Simulation summary

## 4H-silicon [P63/mmc]
GFN1-xTB (tight binding) results
bulk modulus B: 84 GPa
experiment: Si (Fd-3m): bulk modulus 98.8 GPa (isothermal)

## CdZnTe2 [P-4m2], -3% biaxial strain in the (001) plane, other dimensions held
SevenNet-0 (machine-learned potential) results
strain energy E_s: 15.52 meV atom⁻¹
average in-plane stress (tensile positive): -2.759 GPa

## Au2ClBr [R-3m]
LDA results
C44: -8.23 GPa

## Mn3PdFe3 [R3]
PBEsol results
remark: doubtful
mean density of states in a window of roughly ±0.2 eV centred on E_F: 1.379 states/eV per atom

## PbSiSb2 [R3m], at 4 GPa
LDA results
remark: doubtful: the k-mesh, or the interpolation on it, may be too coarse
mean density of states in a window of roughly ±0.2 eV centred on E_F: 0.374 states/eV per atom

## gallium antimonide [Immm]
PBEsol results
E_form: 0.02 eV per atom
experiment: GaSb (F-43m): formation enthalpy -41.8 kJ/mol (298 K)

## W3Mo2Si10 [Fmmm], +3% uniaxial strain along [100]
PBE results
mean density of states in a window of roughly ±0.4 eV centred on E_F: 0.124 states/eV per atom

## NiAs-type AlAs [P63/mmc]
PBE results
mean density of states in a window of roughly ±0.2 eV centred on E_F: 0.206 states/eV per atom
average Fermi velocity: 6.456 10⁵ m/s

## BFN [Amm2]
PBEsol results
remark: doubtful: it includes the strain energy of another functional's geometry
E_form: -2.60 eV per atom

## Li2TaNbO6 [R-3]
HSE06@PBE results
computed band gap: 4.82 eV

## In2AuSb3 [P-3m1]
PET-OMat-S (machine-learned potential) results
bulk modulus B: 46 GPa

## AlB3N2Sb2 [R3m]
MACE-MPA-0 (machine-learned potential) results
remark: doubtful: it relaxed to a cell whose proportions differ from the given one's by over 8%
volume per atom: 13.1 Å³/atom

## CuAgCl2 [P4/mmm]
PBEsol results
bulk modulus B: 64 GPa

## Li2TaNbS6 [R3]
r2SCAN results
electron effective mass: 0.54 m_0

## SbBr4 [Cmmm], on the lattice of SbI4
PBEsol+D3(BJ) results
mean density of states in a window of roughly ±0.4 eV centred on E_F: 0.636 states/eV per atom

## tetragonal scheelite BVO [I41/a]
r2SCAN results
magnetic moment: 0.00 μB per atom